DFT results

Crystal, Space group, Case, Theory, Volume [A^3/atom]
SbTaN2O, "Fmmm, orthorhombic", -, PBE, 13.3
SnSi5, "P3m1, trigonal", under 3 GPa pressure, PET-OMAD-S (machine-learned potential), 21.3